Calculated properties

the Mo/o-Hf0.5Zr0.5O2/Mo stack in short circuit ((001)-oriented Pca2_1 film, (110)-oriented metal) (8 cation planes thick, ordered alloy, bcc Mo strained to fit the film, abrupt single-domain model, polarization counted from cubic fluorite, with Ti in place of all the outermost cations at its top interface, polarized away from the top interface, at the interface that the polarization points toward) was studied in r2SCAN+rVV10 (remark: not checked against measurements), where its areal density of Zr(film)–Mo(electrode) contacts equals 13.9 per nm², its minimum distance between Zr in the film and Mo in the electrode equals 2.80 Å and its avg. contact length, film Zr to electrode Mo equals 3.18 Å.